- monoclinic ZrO2, C atom occupying an O lattice site (CO), on the 4e site with 3 Zr + 1 O neighbours at a mean 2.21 Å: DFT (r2SCAN) (remark: this charge state isn't settled) minimum C–O interatomic distance in charge state +6 1.27 angstrom, distance of the C atom from the lattice site, charge +6 2.28 angstrom, minimum C–O interatomic distance in charge state +1 1.42 angstrom, distance of the C atom from the lattice site, charge +1 1.01 angstrom